Calculated properties

Within r2SCAN, the (105) surface of HfTi2N2 (Immm) is found to have a work function φ of 3.12 eV.